DFT results

Formula, System, Method, Remark, Result
ruthenium (0001) surface with an ordered (2×2) oxygen adlayer in hcp hollows at 1/4 monolayer coverage, "reaction HfCp(NMe2)3 → C11H22HfN3* + H* (by C-H scission, on the surface's metal atoms; HfCp(NMe2)3 = (cyclopentadienyl)tris(dimethylamido)hafnium), in-plane cell area 1.01 nm²", r²SCAN+rVV10, this method missed its lab check on barriers; crowded by its periodic images, transition-state energy (relative to the separated reactants) -2.08 eV
OH-terminated a-WO3 (4.1 OH/nm²) as a model for tungsten native oxide, "reaction [C4H9O3P]H* + Hf(NMe2)4 → [C4H9O3P]Hf(NMe2)3* + HNMe2 (Hf(NMe2)4 = tetrakis(dimethylamido)hafnium) at a full inhibitor layer of butylphosphonic acid (bound by BuPO3H2 + OH* → PC4H10O3* + H2O; 1.4 per nm²), in-plane cell area 1.46 nm²", HSE06-D3(BJ)//r²SCAN+rVV10, "not checked against measurements; from a constrained structure, not a true saddle; its electronic state is in doubt; may be too low, as electrons probably enter the slab's coarsely sampled conduction band; one patch of a glass that a learned potential made; the true top may be higher", transition-state energy (relative to the separated reactants) -1.15 eV
amorphous HfO2 with 6.7 OH/nm², "reaction [C3H7O]* + HfCl4 → Cl* + [C3H7O]HfCl3 at a full inhibitor layer of isopropanol (bound by iPrOH + OH* → C3H7O* + H2O; 5.0 per nm²), in-plane cell area 1.19 nm²", r²SCAN+rVV10, not checked against measurements; one patch of a glass that a learned potential made; other bonds change too; the top may be a constrained point on the way into the layer, transition-state energy (relative to the separated reactants) 0.40 eV
amorphous Si3N4 with 4.3 NH2 and 4.3 NH per nm², "reaction [C6H5O]* + Hf(NMe2)4 → NMe2* + [C6H5O]Hf(NMe2)3 (Hf(NMe2)4 = tetrakis(dimethylamido)hafnium) at a full inhibitor layer of phenol (bound by phenol → C6H5O* + H*; 1.7 per nm²), less one molecule per cell,, 1.16 nm² cell", ωB97M-V//r²SCAN+rVV10, "not checked against measurements; from a constrained structure, not a true saddle; its edge-sharing tetrahedra may be unusually reactive; one patch of a glass that a learned potential made; the slab has a lower form", transition-state energy (relative to the separated reactants) -0.04 eV; activation barrier (from the adsorbed state) 1.18 eV